DFT results

Task: estimate the r2SCAN meta-GGA result for La9In3C2 (No. 164).
Answer: mean Bader basin volume (La) 27.6 Å³, mean Bader basin volume (In) 46.2 Å³ and mean Bader basin volume (C) 16.7 Å³

Q: What does r2SCAN meta-GGA give for CoIr8 (No. 139)?
A: The field gradient Vzz (Co) is -0.52 ×10²¹ V/m², the field gradient's asymmetry (Co) is 0.00, the quadrupole coupling size (Co) is 5.30 MHz and the highest NQR line (Co) is 1.14 MHz.

Task: estimate the r2SCAN meta-GGA result for HeZn6O6 (Pm-3).
Answer: mean electron effective mass 0.32 electron masses

Q: What does r2SCAN+U give for LiPu4O12 (No. 2)?
A: The energy above hull is 164 meV/atom and the density is 7.45 g/cm³.